NiCo2RuSi4 (space group R-3m, No. 166) by r²SCAN (remark: doubtful: it includes the strain energy of another functional's geometry) → formation energy -0.33 eV/atom
Ti6C5N (space group P-3m1, No. 164) by SevenNet-0 (machine-learned potential) → formation energy -1.08 eV/atom
Ti3NbSi4 (space group Pmmm, No. 47) by LDA → formation energy -0.58 eV/atom
PdPtTe2Se2 (space group Pm, No. 6) by PBEsol → formation energy -0.38 eV/atom